Formula, Functional, Remark, Φ_m of the separated electrode [eV], Rigid work of separation [J/m2]
crystalline Mo3VN4 on top of a-HfO2, DFT-r2SCAN, a learned potential made the glass, 3.581, 2.051
"crystalline MoNbC2 on top of a-HfO2, with 2 interfacial O atoms per nm²", DFT-r2SCAN, a learned potential made the glass, 5.511, 2.820
crystalline Mo3HfN4 on amorphous Al2O3 with 2 O/nm² between them, DFT-r2SCAN, a learned potential made the glass, 4.968, 3.209
crystalline W3Mo on amorphous HfSiO4 with 7 O/nm² between them, DFT-r2SCAN, a learned potential made the glass, 5.290, 1.241
crystalline TaAlC2 on amorphous ZrO2, DFT-r2SCAN, a learned potential made the glass, 4.227, 2.190
CdCo on top of a-ZrO2, DFT-r2SCAN, a learned potential made the glass, 3.872, 0.483
"crystalline RuZn on top of a-HfO2, with 7 interfacial O atoms per nm²", DFT-r2SCAN, a learned potential made the glass, 5.364, 2.200
AlMo on amorphous Al2O3, DFT-r2SCAN, a learned potential made the glass, 4.197, 1.600
largely disordered Ag3Tl on top of a-HfO2, DFT-r2SCAN, a learned potential made the glass, 3.993, 0.495
Ag3Ni on top of a-HfO2, DFT-r2SCAN, a learned potential made the glass, 4.277, 0.785
"crystalline Cu3Ru on top of a-Al2O3, with 2 interfacial O atoms per nm²", DFT-r2SCAN, a learned potential made the glass, 5.550, 1.810
"crystalline Nb on top of a-HfSiO4, with 7 interfacial O atoms per nm²", DFT-r2SCAN, a learned potential made the glass, 4.609, 1.247